## baddeleyite-type hafnium oxide, tantalum-hydrogen pair (Ta_Hf–Hᵢ), charge -1, spin 1/2, about C1 symmetry, nucleus: Hf with 7 O at 2.01 to 2.28 Å, 3.9 Å from the atom with the most spin
r2SCAN on HSE06 geometries results
integrated spin magnetization in the atom's Voronoi volume: 0.009 electrons